nickeline (NiAs) (P6<sub>3</sub>/mmc, #194)
functional: r2SCAN
remark: doubtful
mean Fermi velocity ⟨v<sub>F</sub>⟩: 5.950 10⁵ m/s

AlAg (P-3m1, #164)
functional: PBEsol
remark: doubtful
mean Fermi velocity ⟨v<sub>F</sub>⟩: 7.033 10⁵ m/s

AlCu<sub>2</sub>Ru (F-43m, #216)
functional: AM05
mean Fermi velocity ⟨v<sub>F</sub>⟩: 5.054 10⁵ m/s

LiGa (Fd-3m)
functional: PBE
mean Fermi velocity ⟨v<sub>F</sub>⟩: 6.152 10⁵ m/s

TaCo2Ag (P4/mmm)
functional: r2SCAN
mean Fermi velocity ⟨v<sub>F</sub>⟩: 4.180 10⁵ m/s

ZrTe (P-6m2)
functional: WC
mean Fermi velocity ⟨v<sub>F</sub>⟩: 2.805 10⁵ m/s

B2 CuPd
functional: PBEsol
mean Fermi velocity ⟨v<sub>F</sub>⟩: 3.686 10⁵ m/s
G<sub>Hill</sub>: 53.34 GPa
VRH Young's modulus: 146.0 GPa
c<sub>11</sub>: 208.8 GPa
c<sub>12</sub>: 173.1 GPa
c<sub>44</sub>: 106.4 GPa

B2 AlIr, at p = 10 GPa
functional: MS2
mean Fermi velocity ⟨v<sub>F</sub>⟩: 5.087 10⁵ m/s